DFT results

Calculations on the gas-phase reaction Ag(hfac)(PH3) → Ag(hfac) + PH3 (hfac: hexafluoroacetylacetonato) with ωB97M-V//PBE0-D3(BJ) (remark: not checked against measurements) yield a reaction Gibbs free energy at 500 K and 1 bar of 42 kJ mol⁻¹ and a reaction Gibbs free energy at 700 K and 1 bar of 12 kJ mol⁻¹.